Computed values

[r²SCAN] AgBa2Ge2Si (space group Fmmm): principal EFG component V_zz at the Ag site = 16.0 ×10²¹ V/m², silver electric field gradient (EFG) asymmetry parameter = 0.18, principal EFG component V_zz at the Ge site = 5.59 ×10²¹ V/m², germanium electric field gradient (EFG) asymmetry parameter = 0.71, magnitude of the Ge quadrupole coupling constant = 26.5 MHz, highest-frequency Ge NQR line = 4.23 MHz
[r2SCAN+rVV10] Ba3Bi6Ce2Th (space group C2/m): principal EFG component V_zz at the Th site = 3.70 ×10²¹ V/m², thorium electric field gradient (EFG) asymmetry parameter = 0.01, magnitude of the Th quadrupole coupling constant = 278 MHz, highest-frequency Th NQR line = 83.4 MHz
[r²SCAN] yttrium(III) sulfate (Y2(SO4)3) (space group C2/c): principal EFG component V_zz at the Y site = -6.37 ×10²¹ V/m², yttrium electric field gradient (EFG) asymmetry parameter = 0.87
[r2SCAN+U+rVV10] Co(HSeO3)2·2H2O (space group P21/c): principal EFG component V_zz at the Co site = -9.48 ×10²¹ V/m², cobalt electric field gradient (EFG) asymmetry parameter = 0.68, magnitude of the Co quadrupole coupling constant = 96.3 MHz, highest-frequency Co NQR line = 19.6 MHz, principal EFG component V_zz at the Se site = -37.0 ×10²¹ V/m², selenium electric field gradient (EFG) asymmetry parameter = 0.35
[r²SCAN] BF5Li2 (space group I41/amd): principal EFG component V_zz at the Li site = -0.28 ×10²¹ V/m², lithium electric field gradient (EFG) asymmetry parameter = 0.44, magnitude of the Li quadrupole coupling constant = 0.269 MHz, highest-frequency Li NQR line = 0.139 MHz, principal EFG component V_zz at the B site = 0.082 ×10²¹ V/m², boron electric field gradient (EFG) asymmetry parameter = 0.00
[r²SCAN] AlCaPd (space group P-62m): principal EFG component V_zz at the Ca site = 1.93 ×10²¹ V/m², calcium electric field gradient (EFG) asymmetry parameter = 0.83, magnitude of the Ca quadrupole coupling constant = 1.91 MHz, highest-frequency Ca NQR line = 0.378 MHz, principal EFG component V_zz at the Al site = 1.32 ×10²¹ V/m², aluminum electric field gradient (EFG) asymmetry parameter = 0.59
[r²SCAN] Sr2CaAg4Zn3 (space group P-4m2): principal EFG component V_zz at the Sr site = 2.05 ×10²¹ V/m², strontium electric field gradient (EFG) asymmetry parameter = 0.51, magnitude of the Sr quadrupole coupling constant = 15.1 MHz, highest-frequency Sr NQR line = 2.46 MHz, principal EFG component V_zz at the Ca site = 1.48 ×10²¹ V/m², calcium electric field gradient (EFG) asymmetry parameter = 0.00
[r2SCAN+rVV10] H3NO3S (space group Pbca): principal EFG component V_zz at the N site = 1.76 ×10²¹ V/m², nitrogen electric field gradient (EFG) asymmetry parameter = 0.11, magnitude of the N quadrupole coupling constant = 0.871 MHz, highest-frequency N NQR line = 0.676 MHz, principal EFG component V_zz at the S site = 7.53 ×10²¹ V/m², sulfur electric field gradient (EFG) asymmetry parameter = 0.08
[r²SCAN] F6PdPt (space group R-3): principal EFG component V_zz at the F site = 21.9 ×10²¹ V/m², fluorine electric field gradient (EFG) asymmetry parameter = 0.35
[r²SCAN] AlCa3Na3P4 (space group P63mc): principal EFG component V_zz at the Na site = 1.28 ×10²¹ V/m², sodium electric field gradient (EFG) asymmetry parameter = 0.94, magnitude of the Na quadrupole coupling constant = 3.21 MHz, highest-frequency Na NQR line = 1.83 MHz, principal EFG component V_zz at the Ca site = -1.29 ×10²¹ V/m², calcium electric field gradient (EFG) asymmetry parameter = 0.66
[r²SCAN] Al3FeSc3Si2 (space group P-62m): principal EFG component V_zz at the Sc site = 1.08 ×10²¹ V/m², scandium electric field gradient (EFG) asymmetry parameter = 0.38, magnitude of the Sc quadrupole coupling constant = 5.76 MHz, highest-frequency Sc NQR line = 1.22 MHz, principal EFG component V_zz at the Fe site = -0.94 ×10²¹ V/m², iron electric field gradient (EFG) asymmetry parameter = 0.00
[r²SCAN] RaEu2F8 (space group C2/m): principal EFG component V_zz at the Ra site = 7.30 ×10²¹ V/m², radium electric field gradient (EFG) asymmetry parameter = 0.03
[r2SCAN+U] Br6PuTl2 (space group P21/c): principal EFG component V_zz at the Tl site = -3.64 ×10²¹ V/m², thallium electric field gradient (EFG) asymmetry parameter = 0.40
[r²SCAN] Ba8RhPd2Ag (space group P2/m): principal EFG component V_zz at the Rh site = -0.66 ×10²¹ V/m², rhodium electric field gradient (EFG) asymmetry parameter = 0.11, principal EFG component V_zz at the Pd site = -2.09 ×10²¹ V/m², palladium electric field gradient (EFG) asymmetry parameter = 0.94, magnitude of the Pd quadrupole coupling constant = 33.3 MHz, highest-frequency Pd NQR line = 8.90 MHz
[r²SCAN] GaNbV2 (space group P4/mmm): principal EFG component V_zz at the Nb site = -6.97 ×10²¹ V/m², niobium electric field gradient (EFG) asymmetry parameter = 0.00, magnitude of the Nb quadrupole coupling constant = 53.9 MHz, highest-frequency Nb NQR line = 8.99 MHz, principal EFG component V_zz at the V site = 3.80 ×10²¹ V/m², vanadium electric field gradient (EFG) asymmetry parameter = 0.68
[r²SCAN] MgSiY (space group Pnma): principal EFG component V_zz at the Y site = -2.06 ×10²¹ V/m², yttrium electric field gradient (EFG) asymmetry parameter = 0.91, principal EFG component V_zz at the Mg site = 0.44 ×10²¹ V/m², magnesium electric field gradient (EFG) asymmetry parameter = 0.93, magnitude of the Mg quadrupole coupling constant = 2.12 MHz, highest-frequency Mg NQR line = 0.566 MHz